{"formula": "YBiO4", "sg": "P2/c", "case": "(11-1)-oriented surface", "xc": "r²SCAN+rVV10", "semilocal ionisation energy [eV]": 7.34, "semilocal electron affinity [eV]": 6.15}
{"formula": "SnGeO3", "sg": "P-31c", "case": "(0001)-oriented surface", "xc": "r²SCAN+rVV10", "semilocal ionisation energy [eV]": 4.81, "semilocal electron affinity [eV]": 2.85}
{"formula": "SrPb(BO3)2", "sg": "R-3", "case": "(10-14)-oriented surface", "xc": "r²SCAN+rVV10", "semilocal ionisation energy [eV]": 6.73, "semilocal electron affinity [eV]": 4.14}
{"formula": "HfO(TeO3)", "sg": "P21/c", "case": "(100)-oriented surface", "xc": "r²SCAN+rVV10", "semilocal ionisation energy [eV]": 5.88, "semilocal electron affinity [eV]": 1.81}
{"formula": "baddeleyite-type NbON", "sg": "P21/c", "case": "(100)-oriented surface", "xc": "r²SCAN+rVV10", "semilocal ionisation energy [eV]": 7.23, "semilocal electron affinity [eV]": 5.25}
{"formula": "Ba2Ca2Bi2O", "sg": "I4/mmm", "case": "(001)-oriented surface, atoms: as cut", "xc": "r²SCAN+rVV10", "semilocal ionisation energy [eV]": 2.59, "semilocal electron affinity [eV]": 1.95}
{"formula": "CdGa2S4", "sg": "I-42m", "case": "(103)-oriented surface", "xc": "r²SCAN+rVV10", "semilocal ionisation energy [eV]": 6.83, "semilocal electron affinity [eV]": 4.61}
{"formula": "rutile GeO2", "sg": "P42/mnm", "case": "(100) surface", "xc": "r²SCAN+rVV10", "semilocal ionisation energy [eV]": 8.65, "semilocal electron affinity [eV]": 6.08}
{"formula": "Li2SnS3", "sg": "C2/c", "case": "(13-3)-oriented surface", "xc": "r²SCAN+rVV10", "semilocal ionisation energy [eV]": 6.03, "semilocal electron affinity [eV]": 4.25}
{"formula": "ZnTiN2", "sg": "P3m1", "case": "(11-20) surface", "xc": "r²SCAN+rVV10", "semilocal ionisation energy [eV]": 4.65, "semilocal electron affinity [eV]": 3.27}
{"formula": "CdAlI4", "sg": "P-1", "case": "(001) surface", "xc": "r²SCAN+rVV10", "semilocal ionisation energy [eV]": 6.07, "semilocal electron affinity [eV]": 3.25}
{"formula": "NaTl2CoCl6", "sg": "Fm-3m", "case": "(111)-oriented surface", "xc": "r²SCAN+rVV10", "semilocal ionisation energy [eV]": 5.87, "semilocal electron affinity [eV]": 4.33}
{"formula": "ZnPdSb2F16", "sg": "P-1", "case": "(001)-oriented surface", "xc": "r²SCAN+rVV10", "semilocal ionisation energy [eV]": 10.74, "semilocal electron affinity [eV]": 8.62}
{"formula": "HgInGaS4", "sg": "I-4", "case": "(100)-oriented surface", "xc": "DFT (r2SCAN)", "semilocal ionisation energy [eV]": 7.03, "semilocal electron affinity [eV]": 5.24}
{"formula": "TlBO3", "sg": "R-3c", "case": "(10-14)-oriented surface", "xc": "r²SCAN+rVV10", "semilocal ionisation energy [eV]": 7.19, "semilocal electron affinity [eV]": 5.94}
{"formula": "defect chalcopyrite HgGa2S4", "sg": "I-4", "case": "(100)-oriented surface", "xc": "r²SCAN+rVV10", "semilocal ionisation energy [eV]": 7.12, "semilocal electron affinity [eV]": 5.05}
{"formula": "Rb2K2In2O3", "sg": "P-1", "case": "(010)-oriented surface", "xc": "r²SCAN+rVV10", "semilocal ionisation energy [eV]": 1.83, "semilocal electron affinity [eV]": 0.82}
{"formula": "RaWS4", "sg": "I-4", "case": "(100) surface", "xc": "r²SCAN+rVV10", "semilocal ionisation energy [eV]": 6.36, "semilocal electron affinity [eV]": 4.35}
{"formula": "NaLiAgTaS4", "sg": "I222", "case": "(001)-oriented surface", "xc": "r²SCAN+rVV10", "semilocal ionisation energy [eV]": 6.45, "semilocal electron affinity [eV]": 4.40}
{"formula": "rhombohedral YOCl", "case": "(11-20)-oriented surface", "xc": "r²SCAN+rVV10", "semilocal ionisation energy [eV]": 6.71, "semilocal electron affinity [eV]": 1.97}
{"formula": "AgBiCr2O8", "sg": "I-4", "case": "(112)-oriented surface", "xc": "r²SCAN+rVV10", "semilocal ionisation energy [eV]": 7.19, "semilocal electron affinity [eV]": 5.66}
{"formula": "GaSbO4", "sg": "P-421m", "case": "(110)-oriented surface", "xc": "r²SCAN+rVV10", "semilocal ionisation energy [eV]": 8.15, "semilocal electron affinity [eV]": 6.62}
{"formula": "Pb3V2O8Cl2", "sg": "P2/c", "case": "(100) surface", "xc": "r²SCAN+rVV10", "semilocal ionisation energy [eV]": 7.48, "semilocal electron affinity [eV]": 6.20}
{"formula": "InSiS3", "sg": "C2/m", "case": "(001) surface", "xc": "r²SCAN+rVV10", "semilocal ionisation energy [eV]": 6.34, "semilocal electron affinity [eV]": 4.40}